Calculated properties

| Crystal | System | Method | ⁷³Ge quadrupolar coupling constant [MHz] | η | ∫(ρ↑ − ρ↓) dV over the atom's Voronoi cell [electrons] |
|---|---|---|---|---|---|
| rutile germania | Rh(Ge), charge 0, spin 1/2, about D2h symmetry, nucleus: Ge with 6 O at 1.88 to 1.91 Å, 3.44 Å from the atom with the most spin, mean of 4 alike | HSE06 | 15.6 | 0.40 | 0.000 |